Calculated properties

OH-terminated amorphous HfO2 (6.7 OH nm⁻²), reaction Hf(NMe2)4 → HfC8H24N4(H)* (in which the surface's O-H bond parts, with what it took from the surface in brackets; Hf(NMe2)4 = tetrakis(dimethylamido)hafnium) at a full inhibitor layer of (3-aminopropyl)triethoxysilane (bound by APTES + H* → SiC7H18NO2* + C2H6O; 1.7 per nm²), less one molecule per cell,, 1.19 nm² cell / ωB97M-V//r2SCAN+rVV10 (remark: not checked against measurements; one patch of a glass that a learned potential made; the reference layer relaxed to a lower form) / reaction energy (from the separated reactants to the adsorbed products) -2.45 eV